Simulation summary

compound; symmetry; system; functional; remark; result
Sc2CN; P4/mmm; -; PBEsol; -; "average DOS within approximately ±0.2 eV of the Fermi level 0.438 states/eV per atom; mean magnitude of the group velocity on the Fermi surface 5.276 10⁵ m/s"
face-centered cubic platinum(0 0 1) slab; -; 3.9 Å film; PBEsol; -; average DOS within approximately ±0.2 eV of the Fermi level 1.771 states/eV per atom
ZnZr2; -; (100)-cut slab, about 8 Å thick, with Cu for the outermost Zn; PBE; -; average DOS within approximately ±0.2 eV of the Fermi level 1.201 states/eV per atom
tantalum diselenide (TaSe2); P6_3/mmc; -; LDA; -; average DOS within approximately ±0.2 eV of the Fermi level 0.837 states/eV per atom
C54 TiSi2; Fddd; (001) surface, 8.6 Å film; PBE; -; average DOS within approximately ±0.2 eV of the Fermi level 0.813 states/eV per atom
1T-nickel ditelluride(11-20) slab; -; 7.7 Å film; PBE; -; average DOS within approximately ±0.2 eV of the Fermi level 0.633 states/eV per atom
AlIn2P2Sb(1 0 0) slab; I4mm; 3.7 Å film; PBE; doubtful; average DOS within approximately ±0.2 eV of the Fermi level 0.333 states/eV per atom
NbTa2C3; P-62m; -; PW91; -; average DOS within approximately ±0.2 eV of the Fermi level 0.596 states/eV per atom
PtRu3(1 1 1) slab; Pm-3m; 8.8 Å film; PBE; -; average DOS within approximately ±0.2 eV of the Fermi level 1.329 states/eV per atom
bct Sn; I4/mmm; (110) surface, 5.0 Å film; LDA; -; average DOS within approximately ±0.2 eV of the Fermi level 0.397 states/eV per atom
bcc tantalum metal(1 1 0) slab; -; 7.0 Å film; PBE; -; average DOS within approximately ±0.2 eV of the Fermi level 1.341 states/eV per atom
MgCuFeMo; P4mm; -; PBE; -; "average DOS within approximately ±0.2 eV of the Fermi level 0.654 states/eV per atom; mean magnitude of the group velocity on the Fermi surface 3.416 10⁵ m/s; spin polarisation of the electronic states near the Fermi level -31.69 %; largest on-site spin moment 2.415 μB"
Cu3Ni2; -; (001)-cut slab, about 12 Å thick ({110} on the underlying cubic axes); PBEsol; doubtful; average DOS within approximately ±0.2 eV of the Fermi level 0.858 states/eV per atom
GeSiC; P3m1; (11-20) surface, 5.0 Å film; PBEsol; -; average DOS within approximately ±0.2 eV of the Fermi level 0.247 states/eV per atom
MnCrSe2(10-10) slab; P-3m1; 6.6 Å film; PBE; not the ground state; "average DOS within approximately ±0.2 eV of the Fermi level 0.594 states/eV per atom; spin polarisation of the electronic states near the Fermi level -2.31 %; largest on-site spin moment 3.979 μB"
ZrTiSe2Te2; Pm; sheet, 1 layer; LDA; doubtful; average DOS within approximately ±0.2 eV of the Fermi level 0.298 states/eV per atom